formula & system & functional & remark & result \\
\hline
non-crystalline In-Zn oxide of metal composition In:Zn = 1:1 & O atom (neighbours Zn at 1.95 Å (which has 4 O), In at 2.09 Å (5 O), In at 2.16 Å (6 O), In at 2.23 Å (5 O); 2.56 Å from the defect) at an O vacancy holding one H (charge +1; as H on metal; the missing O was bonded to 3 In and 1 Zn; nearest metals Zn at 1.8 Å, In at 2.2 Å, In at 2.3 Å, In at 2.8 Å and In at 2.9 Å) & LAK ΔSCF on r²SCAN geometries & not checked against measurements; a learned potential made the glass; without the cell's charged background, about 0.2 eV higher per unit of positive charge & O 1s core-level binding energy shift relative to the O average in the defect-free film 0.19 eV \\
non-crystalline In-Ga oxide of metal composition In:Ga = 1:5 & O atom (bonded to 3 Ga; 2.67 Å from the defect) at an O vacancy (charge +2; the missing O was bonded to 1 In and 2 Ga; nearest metals In at 1.9 Å, Ga at 2.0 Å, Ga at 2.6 Å, Ga at 2.7 Å and In at 3.3 Å) & LAK on r²SCAN geometries & such values missed their lab check; a learned potential made the glass; includes a lasting rearrangement of the glass & ¹⁷O C_Q 5.35 MHz \\
SiH$_3$N(CH$_3$)$_2$* on NiSi(010) (Ni/Si termination, cell with b < a < c) & - & rev-vdW-DF2 & some starts fell apart, so it may be short-lived & maximum Si-H bond length within the adsorbate 1.86 angstrom \\
hydroxyl-terminated hexagonal La$_2$O$_3$(0001) with a surface OH density of 10.0 nm⁻² & surface O atom (bonded to 2 H and 2 La; donating an H bond to O; 0.2 Å above the adsorbate-free surface's top heavy atom) beside reacted B2H6 (rearranged), adsorbate coverage of 0.83 per nm² & r²SCAN on r²SCAN+rVV10 geometries & one of several forms of this termination; the surface is metastable, as it has a lower form; other products may be lower; a little less sure, as it converged slowly & final-state Bader charge of O, including the core-hole charge -0.84 e \\